Within DFT (r2SCAN), Sr3Be2P2F4 [I4/mmm, No. 139] is found to have an atomic volume of 16 Å³ per atom.
orthorhombic SiP2 [Pbam, No. 55] (temperature: 300, bands: hse06, carriers: holes, doping: 19) was studied in perturbation theory (r2SCAN), where its ion-clamped dielectric constant passed to AMSET equals 7.6.
LiSiON [Pca21] was studied in DFT (r2SCAN), where its atomic volume equals 10 Å³ per atom.
Within hybrid DFT (HSE06), MgZrNi2Bi2 [P-4m2] is found to have a calculated VBM–CBM gap of 0.0 eV.